Computed values

compound & symmetry & case & method & remark & result \\
\hline
anatase TiO2 with 1 Sc for Ti and 1 Sb for Ti in 8 formula units & - & lowest arrangement found, stress-free, space group Cm & r²SCAN+rVV10 & not checked against measurements & lattice constant along the shortest axis 3.812 Å; middle value of the three lattice constants 3.815 Å; largest lattice constant 9.723 Å; unit-cell volume per formula unit (V/Z) 35.35 Å^3; largest displacement magnitude u$_{max}$ from ideal positions 0.13 Å \\
amorphous porous organosilicate (SiCOH) with a 2:3 molar ratio of methyl groups to silicon (Si$_{27}$C$_{18}$O$_{45}$H$_{54}$ structural model) & - & reaction Si-CH3 + HCl → Si-Cl + CH4 of one molecule with one Si-CH3 bond, attack at the Si of one SiO3C1 unit, 1.83 Å bond taken as typical, leaving C attached to 3 H and 1 Si at 110°, 110° and 112° to this bond & PBE0-D3(BJ) on r²SCAN+rVV10 geometries & barely checked against measurements; the glass is a bond-switching model; probably about 0.2 eV too low, to judge by coupled cluster on molecules & transition-state energy relative to the gas-phase molecule and pristine glass 1.75 eV; transition-state energy above the molecule's lowest state beside the bond 2.11 eV \\
monoclinic (P21/c) HfO2 & - & clamped to the polar phase's (101) plane at -3% biaxial strain, in its own lowest orientation & r²SCAN+rVV10 & the monoclinic phase is strongly distorted & average effective coordination number of Hf 6.3; average bond length of Hf 2.105 Å; average effective coordination number of O 3.2; average bond length of O 2.109 Å \\
Zr2Zn & I4/mmm & r2SCAN structure & LAK & the lattice has imaginary phonons at 295 K in one or more functionals & areal ballistic conductance for transport normal to the (001) plane 0.427 ×10¹⁵ S/m²; areal ballistic conductance for transport normal to the (100) plane 0.636 ×10¹⁵ S/m²; areal ballistic conductance for transport normal to the (110) plane 0.603 ×10¹⁵ S/m²; areal ballistic conductance for transport normal to the (101) plane 0.626 ×10¹⁵ S/m²; areal ballistic conductance for transport normal to the (111) plane 0.599 ×10¹⁵ S/m² \\
amorphous Ga-Zn mixed oxide with a molar Ga-to-Zn ratio of 5:1 & - & O atom (bonded to 2 Ga and 1 Zn; 3.09 Å from the defect) at an O vacancy holding one H (charge +1; as H on metal; the missing O was bonded to 3 Ga; nearest metals Ga at 2.0 Å, Ga at 2.4 Å, Ga at 2.5 Å, Ga at 3.1 Å and Zn at 3.5 Å) & HSE06 on r²SCAN geometries & such values missed their lab check; a learned potential made the glass & oxygen-17 quadrupolar coupling C_Q 5.42 MHz \\
the gas-phase dissociative electron attachment e⁻ + ZnCl(NEtMe) → ZnCl⁻ + NEtMe & - & - & CCSD(T)//ωB97X-D3(BJ) & not checked against measurements & thermodynamic threshold (T = 0 K) 1.02 eV \\
bixbyite In$_2$O$_3$ & - & Mg-on-In substitution adjacent to a F-on-O substitution, charge +1, spin 1/2, on the In site with 6 O at a mean 2.18 Å, about C1 symmetry, nucleus: In with 6 O at 2.14 to 2.19 Å, 2.19 Å from the atom with the most spin & HSE06 & the isotropic part lacks core polarization & isotropic part of the ¹¹⁵In hyperfine interaction -126 MHz; ¹¹⁵In dipolar hyperfine coupling T (A∥ = A$_{iso}$ + 2T) -3.25 MHz \\
amorphous Al$_2$O$_3$ surface bearing 7.2 OH groups per nm² & - & inhibitor layer of trichloro(propyl)silane (bound by Si(nPr)Cl3 + H* → SiC3H7Cl2* + HCl), A = 1.11 nm² per cell & ωB97M-V//r²SCAN+rVV10 & r2SCAN+rVV10 missed its lab check on layers' densities and losses; one patch of a glass that a learned potential made; the slab has a lower form & reaction energy per added molecule from 0 to 0.9 per nm² -1.17 eV; reaction energy per added molecule from 0.9 to 1.8 per nm² -1.14 eV; reaction energy per added molecule from 1.8 to 2.7 per nm² -0.86 eV; reaction energy per added molecule from 2.7 to 3.6 per nm² -0.11 eV \\
gaseous TiCl3(NHMe) & - & - & PBE0-D3(BJ) & - & shortest centre–ligand Ti–Cl bond length 2.185 Å; d$_{max}$(Ti-Cl), center to ligand 2.197 Å; d(Ti-N), centre to ligand 1.829 Å; intrinsic atomic orbital (IAO) charge of the central Ti atom 1.24 e; QTAIM charge on the central Ti 2.08 e \\
SiH$_3$OCH(CH$_3$)$_2$* → CH$_3$CH(CH$_3$)O* + SiH$_3$* on the Si-terminated C49-TiSi$_2$(021) surface (a < c < b) & - & - & optB88-vdW//rev-vdW-DF2 & not checked against measurements & surface reaction energy ΔE, each adsorbate in its own cell -1.28 eV \\
amorphous InGaZnO4 of low density (5.53 g/cm³) & - & H atom (neighbours In at 1.97 Å (which has 4 O), In at 1.98 Å (5 O), In at 2.40 Å (4 O); nearest O at 2.43 and 2.50 Å) at an O vacancy holding one H (charge 0; as H on metal; the missing O was bonded to 3 In and 1 Zn; nearest metals In at 1.8 Å, Zn at 2.2 Å, In at 2.5 Å, In at 2.7 Å and In at 2.8 Å) & r²SCAN & not checked against measurements; a learned potential made the glass; it may ionize in a larger cell; this form is never the stable one in HSE06 & ¹H isotropic hyperfine coupling constant 71.3 MHz; weakest principal hyperfine coupling to the hydrogen-1 nucleus 68.1 MHz; intermediate-magnitude principal value of the ¹H hyperfine tensor 68.5 MHz; largest-magnitude principal value of the ¹H hyperfine tensor 77.3 MHz \\
AlN(0001) with three NH$_2$ and one NH$_3$ per four outermost Al atoms, one on each & - & surface N atom (bonded to 3 H and Al; donating an H bond to Br, donating 2 H bonds to N; 0.1 Å below the adsorbate-free surface's top heavy atom) beside reacted HBr (split into Br (with no bond to the surface) and H (on N)), θ = 1.00 nm⁻² & r²SCAN+rVV10 & the slab has an unscreened polarization field; other products may be lower & smallest bonded N–H distance 1.02 Å; max. N-H bond distance 1.05 Å; N–Al bond length 1.92 Å; shortest H···acceptor distance for H-bonds donated to N 1.80 Å; hydrogen-bond distance from the donated H to the Br acceptor 2.17 Å \\